First-principles data

formula & case & theory & remark & quadrupole coupling C_Q of ⁶⁷Zn [MHz] \\
\hline
a-InGaZnO$_4$ & Zn atom (bonded to 4 O; 3.75 Å from the defect) at interstitial H (charge -1; as a hydroxyl; nearest metals Zn at 2.2 Å, Zn at 2.4 Å, In at 2.8 Å, Ga at 2.9 Å and Zn at 3.1 Å) & HSE06 on r2SCAN geometries & such values missed their lab check; a learned potential made the glass; metals trap two of the electrons, and in HSE06 such forms are almost never as stable as charge +1; includes a lasting rearrangement of the glass & 23.4 \\